Computed values

Crystal	Space group	System	Method	Result
wurtzite AlN	P63mc, #186	Co atom occupying an Al lattice site, charge -1, 3 unpaired electrons	HSE06	on-site force constant of Co (softest direction) 12.2 eV/Å²; on-site force constant of Co (intermediate direction) 13.7 eV/Å²; on-site force constant of Co (stiffest direction) 13.7 eV/Å²
zinc-blende InP	F-43m, #216	Co atom occupying an In lattice site, charge -1, 3 unpaired electrons	r2SCAN	on-site force constant of Co (in any direction) 8.5 eV/Å²
α-GaN	-	Co atom occupying a Ga lattice site, charge -1, 3 unpaired electrons	PBEsol	on-site force constant of Co (softest direction) 11.3 eV/Å²; on-site force constant of Co (intermediate direction) 11.3 eV/Å²; on-site force constant of Co (stiffest direction) 11.4 eV/Å²
4H-SiC	P63mc	Co on Si's site, 4H polytype, hexagonal (h) Si site, charge +1	r2SCAN	on-site force constant of Co (softest direction) 21.4 eV/Å²; on-site force constant of Co (intermediate direction) 21.4 eV/Å²; on-site force constant of Co (stiffest direction) 21.5 eV/Å²
β-Ga2O3	C2/m	Co on Ga's site, octahedral Ga site, neutral	r2SCAN	on-site force constant of Co (softest direction) 25.1 eV/Å²; on-site force constant of Co (intermediate direction) 28.9 eV/Å²; on-site force constant of Co (stiffest direction) 29.2 eV/Å²